wurtzite aluminum nitride [P6<sub>3</sub>mc], Zr–Zn defect pair (ZrAl–ZnAl) by DFT-HSE06 → pair binding energy for Fermi energy at the valence band edge (energy released on pairing) 0.04 eV, pair binding energy for Fermi energy at mid-gap (energy released on pairing) 0.65 eV, pair binding energy for Fermi energy at the conduction band edge (energy released on pairing) -0.15 eV, pair binding energy for neutral pair from neutral constituents (energy released on pairing) 4.34 eV
rhombohedral SbI3 [R-3], Sn on Sb's site by DFT-HSE06 (remark: further charges may be stable) → (1+/1-) charge transition level above the VBM 0.74 eV, (1+/1-) charge transition level below the CBM 1.88 eV